DFT results

crystal & space group & case & method & remark & result \\
\hline
tetragonal Al$_{2}$As$_{3}$In$_{4}$Sb$_{3}$ & P$\bar{4}$m2, no. 115 & +2.4% biaxial strain in the (001) plane & HSE06 & - & onset energy of strong light absorption (abs. coeff. 10/μm) 1.792 eV; reflectivity R(λ = 589 nm) 37.22 %; refractive index n (λ = 193 nm) 0.989; k (193 nm) 2.376 \\
tetragonal Br$_{4}$Cl$_{2}$In$_{2}$Pd & I4/mmm, no. 139 & - & PBEsol & - & cell volume per atom 27 Å3/atom \\
In2Al6Sb5As3 & P3m1 & -1% biaxial strain in the (0001) plane & r2SCAN & - & cell volume per atom 28 Å3/atom \\
rhombohedral AgCNO & R3m, no. 160 & on the lattice of NaNCO & HSE06 & - & theoretical electronic band gap 3.4 eV \\
orthorhombic As$_{2}$IrMnSr & F222, no. 22 & -0.8% uniaxial strain along [001] & SevenNet-l3i5 (machine-learned potential) & - & cell volume per atom 20 Å3/atom \\
orthorhombic B$_{4}$PtV$_{3}$ & Pmmm, no. 47 & +3% biaxial strain in the (001) plane & PBEsol+DMFT & - & maximum PM-phase persistent d-shell moment 0.326 Bohr magnetons; maximum equal-time d-shell moment 1.844 Bohr magnetons; mass enhancement factor 1.286 \\
tetragonal Fe$_{2}$GaInRu$_{4}$ & P4/mmm, no. 123 & - & r2SCAN & doubtful: it includes the strain energy of another functional's geometry & heat of formation -0.1 eV per atom \\
monoclinic ordered Sr$_{0.5}$Ca$_{0.5}$Se$_{2}$ & C2/m, no. 12 & - & r2SCAN & - & heat of formation -1.4 eV per atom \\
monoclinic fluorosilane (SiH$_{3}$F) & P2$_{1}$/c, no. 14 & +1.5% shear strain between [001] and [010] & LDA & - & electron effective mass m* 1.10 m_0 \\
monoclinic Mg$_{2}$MoN$_{3}$ & C2/c, no. 15 & - & r2SCAN & - & ⟨d⟩ from the Mo site to its 5 NNs 2.022 Å \\
Li5AgO4 & C2/m & - & HSE06 & - & onset energy of strong light absorption (abs. coeff. 10/μm) 3.547 eV; reflectivity R(λ = 589 nm) 12.64 %; refractive index n (λ = 589 nm) 2.104; k (589 nm) 0.000; refractive index n (λ = 193 nm) 1.250; k (193 nm) 0.564 \\
tetragonal AlFe$_{2}$Zn & I4/mmm, no. 139 & spins alternating (110) planes & HSE06 & - & magnetic moment 0.1 μ_B/atom \\